Computed values

Q: What does HSE06 give for ScAu4Sn intermetallic (F-43m, No. 216)?
A: The V/N is 19.9 Å³/atom.

Q: What does r2SCAN+D3(BJ) give for magnesium metastannate (P21/m, No. 11)?
A: The V/N is 13.6 Å³/atom.

Task: estimate the PBEsol result for the beryllium zinc sulfide BeZnS2 (I-42d, No. 122).
Answer: E_f -0.96 eV/atom

Task: estimate the r2SCAN result for WPtCd (P4/nmm).
Answer: lowest zone-centre optic mode frequency (negative when imaginary) 25.27 cm-1